DFT results

We ran r2SCAN on an O$_{\mathrm{i}}$-Si$_{\mathrm{Hf}}$ pair in monoclinic hafnium dioxide (space group No. 14) (q = -2, 3-fold coordinated O site, host O–Hf bond lengths 2.04–2.14 Å) and found that its q$_{Bader}$(O) for one atom 0.5 Å from the defect center is -1.32 e, its q$_{Bader}$(Hf) for one atom 1.7 Å from the defect center is 2.63 e, its q$_{Bader}$(O) for one atom 2.2 Å from the defect center is -1.45 e, its average net Bader charge of 2 oxygen atoms at a distance of 2.3 Å from the defect centre is -1.33 e, its average net Bader charge of 3 hafnium atoms at a distance of 2.4 Å from the defect centre is 2.65 e and its q$_{Bader}$(O) for one atom 2.5 Å from the defect center is -1.28 e.